Calculated properties

HSE12 predicts that trigonal VW₃Se₅Te₃ [P3m1] has a calculated VBM–CBM gap of 0.0 eV. LAK predicts that cubic CaH₂ [Fm3̄m] (-0.5% biaxial strain in the (001) plane) has a calculated VBM–CBM gap of 0.8 eV. BEEF-vdW predicts that CCl3F3Sn [C2/m] has a calculated VBM–CBM gap of 4.0 eV. PBEsol gives tetragonal Al₃Mo₂Cu [P4/mmm] (-1% biaxial strain in the (001) plane) a calculated VBM–CBM gap of 0.0 eV.